Q: What does DFT-HSE06 give for a neutral Nb vacancy in Nb2Ru [I4/mmm] (27-atom cell, Ru-rich) (remark: doubtful: it includes the strain energy of another functional's geometry)?
A: The ΔEf is 1.83 eV.

Task: estimate the DFT-HSE06 result for a Va_Zn[0] center in Ba2Ag3ZnAl4 [P-4m2, tetragonal] (40-atom host supercell, chemical potentials taken from the elemental phases) (remark: doubtful: it includes the strain energy of another functional's geometry).
Answer: ΔEf 1.13 eV

Q: What does SevenNet-l3i5 (machine-learned potential) give for a Ga_Al[0] center (site 1 of 2) in GaAl5P6 [P31m, trigonal] (36-atom host supercell, chemical potentials taken from the elemental phases)?
A: The ΔEf is 0.43 eV.

Task: estimate the DFT (LDA) result for a Ga_As[0] center (site 4 of 4) in ordered Ga0.25Al0.75As [P3m1, trigonal] (32-atom host supercell, chemical potentials taken from the elemental phases) (remark: doubtful: it includes the strain energy of another functional's geometry).
Answer: ΔEf 2.62 eV

Q: What does PET-OMat-S (machine-learned potential) give for a Va_Cr[0] center in AgCr4AlS8 [F-43m, cubic] (28-atom host supercell, chemical potentials taken from the elemental phases) (remark: not the ground state)?
A: The ΔEf is 3.45 eV.

Q: What does DFT-r2SCAN give for a Ta_Ti[0] center (8-fold site) in Ti3TaRu4 [P4/mmm, tetragonal] (32-atom host supercell, chemical potentials taken from the elemental phases)?
A: The ΔEf is 0.92 eV.

Q: What does PET-OMat-S (machine-learned potential) give for a neutral Te-on-I antisite in a sheet of CoTeI (36-atom cell, from the pure elements)?
A: The ΔEf is 0.75 eV.

Task: estimate the DFT-r2SCAN result for a Va_V[0] center in VCr4Al [F-43m, cubic] (24-atom host supercell, chemical potentials taken from the elemental phases).
Answer: ΔEf 4.95 eV

Q: What does rev-vdW-DF2 give for an O_i[0] center in Sb4Se3 [R-3m, rhombohedral] (Se-rich limit, 28-atom supercell)?
A: The ΔEf is -1.01 eV.

Task: estimate the r2SCAN+D3(BJ)-ATM result for a Va_Zr[0] center (7-fold site) in Zr5Si4 [P6_3/mcm, hexagonal] (Si-rich limit, 36-atom supercell).
Answer: ΔEf 2.50 eV

Task: estimate the DFT-r2SCAN result for a Va_Si[0] center (site 1 of 7) in ordered Ge0.5625Si0.4375 [Cm, monoclinic] (Si-rich limit, 48-atom supercell).
Answer: ΔEf 3.17 eV

Q: What does DFT-PBEsol give for a Va_Hf[0] center in HfTi2C [Cmmm, orthorhombic] (36-atom host supercell, chemical potentials taken from the elemental phases)?
A: The ΔEf is 5.01 eV.

Task: estimate the DFT-PBEsol result for a Va_Mo[0] center (site 3 of 4) in TaMo7 [P4/mmm, tetragonal] (Ta-rich limit, 32-atom supercell).
Answer: ΔEf 3.56 eV

Task: estimate the PET-OMat-S (machine-learned potential) result for a Va_Cu[0] center in KCuTe [P-6m2, hexagonal] (24-atom host supercell, chemical potentials taken from the elemental phases).
Answer: ΔEf -0.18 eV

Q: What does DFT-PBEsol give for a Mo_Al[0] center (site 3 of 5) in Nb2MoAl9 [C2/m, monoclinic] (36-atom host supercell, chemical potentials taken from the elemental phases)?
A: The ΔEf is 1.83 eV.

Q: What does DFT-PBEsol give for a Va_Rh[0] center in Ti2RhSi2 [P4/mbm, tetragonal] (30-atom host supercell, chemical potentials taken from the elemental phases)?
A: The ΔEf is 3.67 eV.

Q: What does DFT-HSE06 give for a Va_Ge[0] center in Ba3Zn4Ge2 [C2/m, monoclinic] (27-atom host supercell, chemical potentials taken from the elemental phases) (remark: doubtful: it includes the strain energy of another functional's geometry)?
A: The ΔEf is 1.88 eV.

Task: estimate the DFT-HSE06 result for a Pd_Cu[0] center in RhPdCuAl [F-43m, cubic] (32-atom host supercell, chemical potentials taken from the elemental phases) (remark: doubtful: it includes the strain energy of another functional's geometry).
Answer: ΔEf 0.76 eV

Task: estimate the MACE-MPA-0 (machine-learned potential) result for a Va_P[0] center (next to 2 Nb and 4 Ta) in ordered Ta0.75Nb0.25P [Imm2, orthorhombic] (32-atom host supercell, chemical potentials taken from the elemental phases).
Answer: ΔEf 3.28 eV

Q: What does r2SCAN+D3(BJ) give for a neutral B interstitial in Rh8Pd [I4/mmm] (27-atom cell, Rh-rich)?
A: The ΔEf is -0.12 eV.

Q: What does DFT-HSE06 give for an O_i[0] center in TaPO5 [P4/nmm, tetragonal] (28-atom host supercell, chemical potentials taken from the elemental phases) (remark: doubtful: it includes the strain energy of another functional's geometry)?
A: The ΔEf is 2.04 eV.

Task: estimate the DFT (LDA) result for a Va_Ba[0] center in BaMnRhP2 [I-4m2, tetragonal] (25-atom host supercell, chemical potentials taken from the elemental phases) (remark: doubtful: it includes the strain energy of another functional's geometry).
Answer: ΔEf 3.55 eV

Task: estimate the DFT-HSE06 result for neutral antisite vanadium on the Cu sublattice in V6RhCu [Pm-3, cubic] (32-atom host supercell, chemical potentials taken from the elemental phases) (remark: doubtful: it includes the strain energy of another functional's geometry).
Answer: ΔEf -1.09 eV

Task: estimate the PET-OMAD-S (machine-learned potential) result for a neutral Se-on-S antisite (site 2 of 3) in Pb7S3Se4 [Cm] (42-atom cell, from the pure elements).
Answer: ΔEf 0.05 eV